Task: estimate the DFT (r2SCAN) result for the (101) surface of LaPdSn (space group Pnma) (remark: on (101), with the saddle 0.87 eV below the gas).
Answer: dissociative adsorption barrier of gas-phase H₂O (r2SCAN) 0.00 eV

Task: estimate the DFT (r2SCAN) result for the (11̄0) surface plane of Cu₈Li₃ (space group P1̄, No. 2) (remark: on (1−10), with the saddle 0.67 eV below the gas).
Answer: dissociative adsorption barrier of gas-phase H₂O (r2SCAN) 0.00 eV

Q: What does hybrid DFT (HSE06) give for NbTi₈La₈Sb₇O₄₈ (space group P312, No. 149)?
A: The formation energy is -2.8 eV atom⁻¹.

Q: What does DFT (r2SCAN) give for SnPd₃Sc₂ (space group P3̄m1, No. 164)?
A: The bulk modulus K is 130 GPa.

Q: What does r²SCAN, harmonic give for half-Heusler NbCoSb (space group F-43m)?
A: The lowest zone-center optical phonon frequency from r2SCAN (imaginary modes shown as negative) is 191 1/cm, the highest optical phonon frequency at the Gamma point calculated with r2SCAN without LO/TO splitting is 219 1/cm, the lowest cell-doubling phonon frequency (r2SCAN, negative if imaginary) is 73 1/cm, the frequency of the leading phonon instability in r²SCAN (negative, 0 if no mode is unstable) is 0 1/cm, the maximum phonon energy ħω_max (r²SCAN) is 232 1/cm and the average phonon frequency (r2SCAN) is 151 1/cm.

Task: estimate the DFT (r2SCAN) result for In₂ZnAg₂S₅ (space group C222₁, No. 20).
Answer: total magnetic moment per atom 0.0 μ_B/atom

Q: What does r²SCAN+rVV10 give for BaCuSb (space group P63/mmc)?
A: The total magnetic moment per atom is 0.0 μ_B/atom.

Q: What does DFT (r2SCAN) give for ZnBeSi₂P₄ (space group I4̄, No. 82)?
A: The total magnetic moment per atom is 0.0 μ_B/atom.

Q: What does r²SCAN+rVV10 give for the (130) surface of Zr4GeC2 (space group Cmcm)?
A: The surface energy σ is 1.9 J/m^2.

Task: estimate the DFT (r2SCAN) result for MoAl₂O₆ (space group P4₂/mnm, No. 136).
Answer: cell volume per atom 10 Å3/atom

Q: What does DFT (r2SCAN) give for SmRh4Sn6 (space group I-42m)?
A: The bulk modulus K is 120 GPa.

Task: estimate the r²SCAN+rVV10 result for Al₂TeSe₂ (space group I4₁md, No. 109).
Answer: bulk modulus K 28 GPa

Q: What does r²SCAN+U give for Ba4MnTiO8 (space group Cmmm)?
A: The total magnetic moment per atom is 0.0 μ_B/atom.

Task: estimate the HSE06+D3 result for SnGa₄Sb₂Te (space group P4̄2m, No. 111).
Answer: total magnetic moment per atom 0.0 μ_B/atom

Q: What does DFT (r2SCAN) give for CaAl3 (space group P63/mmc)?
A: The minimum site-exchange energy of two unlike atoms is 2.09 eV.

Task: estimate the r²SCAN (on a learned potential's structures, which DFT didn't relax again where its forces were small, with any size correction from that potential's own relaxations) result for NiAsO₃ (space group P1, No. 1).
Answer: lowest energy barrier for long-range migration of interstitial Cu 0.853 eV

Q: What does DFT (PBEsol) give for L11 AgSbTe₂?
A: The formation energy is -0.1 eV atom⁻¹.
Experiment gives AgSbTe2 (Fm-3m) a formation enthalpy of -44.5 kJ/mol (298 K, EMF).

Task: estimate the DFT (r2SCAN) result for the (201) surface plane of RhAcSr (space group Pnma, No. 62).
Answer: vacuum work function 2.5 eV

Task: estimate the DFT (r2SCAN) result for VS2I2 (space group P-1).
Answer: formation energy -0.6 eV atom⁻¹

Task: estimate the DFT (r2SCAN) result for Hf2Pt3 (space group I4/mmm).
Answer: calculated density 17.76 g/cc, formation energy ΔEcp relative to the most competing phases 15 meV per atom, crystal binding energy relative to isolated atoms 7.14 eV atom⁻¹ and density of states at the Fermi level 0.40 per eV per atom

Q: What does DFT (r2SCAN) give for Cu₆Ba₂As₃ (space group C2/m, No. 12)?
A: The calculated density is 6.46 g/cc, the formation energy ΔEcp relative to the most competing phases is 260 meV per atom, the crystal binding energy relative to isolated atoms is 3.54 eV atom⁻¹ and the density of states at the Fermi level is 0.16 per eV per atom.

Task: estimate the DFT (r2SCAN) result for Li₂CsP (space group Pmmn, No. 59).
Answer: shallow-donor binding energy in the hydrogenic effective-mass approximation 38.0 meV, aB* of a hydrogen-like donor 15.9 Å and static dielectric constant for point-charge screening 12.3

Task: estimate the hybrid DFT (HSE06) result for InZn₂AgS₄ (space group I4̄2m, No. 121).
Answer: total magnetic moment per atom 0.0 μ_B/atom

Q: What does r²SCAN+D4 give for the (101̄) surface plane of TaSe₃ (space group P2₁/m, No. 11)?
A: The vacuum work function is 5.2 eV.